DFT results

Calculations on Mn occupying Si sites at the (131) twin plane in C54 TiSi₂ (solute density 1.37 per nm², axis labels chosen so that a < b < c) with PBEsol + Landauer transport (remark: the same calculation in r2SCAN missed its lab check on pure metals' clean boundaries; what a magnetic solute adds depends strongly on the functional; may not be converged) yield a specific resistance of one spin channel alone (spin up) of 3.74 fΩ m² and a specific resistance of one spin channel alone (spin down) of 3.80 fΩ m².
Calculations on Co at the Σ3 (112)[1-10] symmetric tilt grain boundary in fcc Ir (substituting for Ir, 1.38 solute atoms per nm²) with PBEsol + Landauer transport (remark: the same calculation in r2SCAN missed its lab check on pure metals' clean boundaries; what a magnetic solute adds depends strongly on the functional; may not be converged) yield a specific resistance of one spin channel alone (spin up) of 1.23 fΩ m² and a specific resistance of one spin channel alone (spin down) of 1.15 fΩ m².
Calculations on substitutional Mn on the Si sublattice at the Σ3 (112)[11̄0] symmetric tilt boundary in fluorite CoSi₂ (solute concentration per unit boundary area: 2.89 nm⁻²) with PBEsol + Landauer transport (remark: the same calculation in r2SCAN missed its lab check on pure metals' clean boundaries; what a magnetic solute adds depends strongly on the functional; may not be converged) yield a specific resistance of one spin channel alone (spin up) of 4.04 fΩ m² and a specific resistance of one spin channel alone (spin down) of 3.98 fΩ m².
Calculations on the junction of two B20 CoSi(001) electrodes across 7 atomic planes of N-terminated B1 TaN(111) (stack listed bottom to top, 5:12:5 surface unit cells, maximum strain 2.7%, twist between close-packed rows of successive crystals 7° then 7°) with r²SCAN + Landauer transport (remark: this method missed its lab check on sharp joins of pure metals; an idealized interface; sensitive to the Fermi level; a layer is distorted or partly rebuilt; sensitive to the cell, as the crystal has few channels) yield a specific resistance of one spin channel alone (spin up) of 221 fΩ m² and a specific resistance of one spin channel alone (spin down) of 635 fΩ m².
With LDA + Landauer transport, we obtain for Ni at the Σ9 symmetric tilt GB in fcc Rh with boundary plane (221) and tilt axis [11̄0] (on Rh sites, solute coverage 1.15 atoms/nm²) (remark: the same calculation in r2SCAN missed its lab check on pure metals' clean boundaries; what a magnetic solute adds depends strongly on the functional; the functionals differ on the solute's moment; may not be converged; its magnetic state is unsure) a specific resistance of one spin channel alone (spin up) of 0.854 fΩ m² and a specific resistance of one spin channel alone (spin down) of 0.854 fΩ m².
With PBEsol + Landauer transport, we obtain for the (213̄1) boundary between twin-related grains of close-packed hexagonal Ti (remark: the same calculation in r2SCAN missed its lab check; may depend on the cell's size; its magnetic state is unsure) a specific resistance of one spin channel alone (spin up) of 5.55 fΩ m² and a specific resistance of one spin channel alone (spin down) of 5.55 fΩ m².
With PBEsol + Landauer transport, we obtain for the Si-terminated fluorite CoSi2(111) / 4 atomic planes of hcp Ti(0001) / Si-terminated fluorite CoSi2(111) junction (listed from the bottom up, matched at 7:12:7 surface cells, strained by up to 1.5%, each crystal's close-packed rows turned from the last one's by 11° then 11°, the two leads aligned) (remark: the same calculation in r2SCAN missed its lab check on sharp joins of pure metals; an idealized interface; a layer is distorted or partly rebuilt; its magnetic state is unsure) a specific resistance of one spin channel alone (spin up) of 6.87 fΩ m² and a specific resistance of one spin channel alone (spin down) of 6.87 fΩ m².
Calculations on the MnP-type NiSi (111) twin boundary with Mn in place of Si (solute concentration per unit boundary area: 2.63 nm⁻²) with PBEsol + Landauer transport (remark: the same calculation in r2SCAN missed its lab check on pure metals' clean boundaries; the solute hardly binds there; the solute's site lies off the boundary plane; the solute changed the boundary's structure; what a magnetic solute adds depends strongly on the functional; may not be converged) yield a specific resistance of one spin channel alone (spin up) of 3.40 fΩ m² and a specific resistance of one spin channel alone (spin down) of 3.66 fΩ m².
With PBEsol + Landauer transport, we obtain for substitutional Co on the Ru site at the Σ7(321)[1̄11] symmetric tilt grain boundary in CsCl-type RuAl (solute concentration per unit boundary area: 1.0 nm⁻²) (remark: the same calculation in r2SCAN missed its lab check on pure metals' clean boundaries; what a magnetic solute adds depends strongly on the functional; the functionals differ on the solute's moment; may not be converged; its magnetic state is unsure) a specific resistance of one spin channel alone (spin up) of 1.92 fΩ m² and a specific resistance of one spin channel alone (spin down) of 1.92 fΩ m².